{"compound": "low-cristobalite aluminium phosphate", "space_group": "C222_1, No. 20", "experiment": "AlPO4 (phase not stated): optical gap = 8.1 eV", "method": "DD-r²SCANH", "calculated band gap Eg [eV]": 10.57}
{"compound": "CaCo12B6", "space_group": "R-3m", "method": "DFT (r2SCAN)", "calculated band gap Eg [eV]": 0.00}
{"compound": "Ni3 Sb4 Th3", "space_group": "I-43d, No. 220", "method": "hybrid DFT (HSE06)", "calculated band gap Eg [eV]": 1.01}
{"compound": "EuMgHF3", "space_group": "Cmc21", "method": "DFT (r2SCAN)", "calculated band gap Eg [eV]": 1.45}
{"compound": "ScAl(OH)6", "space_group": "R-3", "method": "an optimally tuned hybrid", "calculated band gap Eg [eV]": 9.16}
{"compound": "MgIn2Se4 (magnesium indium selenide)", "space_group": "Fd-3m, No. 227", "method": "an optimally tuned hybrid with spin-orbit coupling", "calculated band gap Eg [eV]": 2.06}
{"compound": "V2RuRh", "space_group": "Pmmm", "method": "DFT (r2SCAN)", "calculated band gap Eg [eV]": 0.00}
{"compound": "rock-salt tin(II) telluride", "space_group": "Fm-3m, No. 225", "experiment": "band gap = 0.18 eV", "method": "DFT-PBE", "calculated band gap Eg [eV]": 0.05}
{"compound": "LiBF4 (lithium fluoroborate)", "space_group": "Cmcm, No. 63", "method": "hybrid DFT (HSE06)", "calculated band gap Eg [eV]": 11.06}
{"compound": "NaTl2VSe4", "space_group": "I-42m", "method": "hybrid DFT (HSE06)", "calculated band gap Eg [eV]": 0.00}
{"compound": "Cs1 F2 O2 V1", "space_group": "Amm2, No. 38", "method": "hybrid DFT (HSE06)", "calculated band gap Eg [eV]": 3.82}
{"compound": "cubic CaHfF6", "method": "an optimally tuned hybrid with spin-orbit coupling", "calculated band gap Eg [eV]": 13.14}
{"compound": "Cs3RhH4", "space_group": "I4/mmm", "method": "hybrid DFT (HSE06)", "calculated band gap Eg [eV]": 1.79}
{"compound": "CsPO3 (cesium metaphosphate)", "space_group": "P2_1, No. 4", "method": "hybrid DFT (HSE06)", "calculated band gap Eg [eV]": 7.00}
{"compound": "Ba2LuO3Br", "space_group": "P4/nmm", "method": "hybrid DFT (HSE06)", "calculated band gap Eg [eV]": 4.88}
{"compound": "Cl7 Hf1 Nb1 S1", "space_group": "C2, No. 5", "method": "hybrid DFT (HSE06)", "calculated band gap Eg [eV]": 2.33}